Calculated properties

4H-SiC (P63mc), N on C's site next to interstitial F, 4H polytype, charge +1, spin 1/2, on the quasi-cubic site of C, about Cs symmetry, nucleus: Si with 4 C at 1.87 to 1.91 Å, 2.44 Å from the atom with the most spin by HSE06 hybrid DFT (remark: this charge is never the stable one; the isotropic part lacks core polarization) -> ²⁹Si principal hyperfine coupling constant (smallest in magnitude) -20.6 MHz, ²⁹Si A-tensor principal component of second-largest magnitude -20.7 MHz, ²⁹Si A-tensor eigenvalue of greatest magnitude -21.5 MHz
c-Si, F–O complex (F_i–O_i), charge 0, spin 1/2, about Cs symmetry, nucleus: Si with 4 Si at 2.31 to 2.36 Å, 2.31 Å from the atom with the most spin, mean of 2 alike by HSE06 hybrid DFT (remark: this charge is never the stable one; the isotropic part lacks core polarization) -> ²⁹Si principal hyperfine coupling constant (smallest in magnitude) -37.8 MHz, ²⁹Si A-tensor principal component of second-largest magnitude -38.4 MHz, ²⁹Si A-tensor eigenvalue of greatest magnitude -39.2 MHz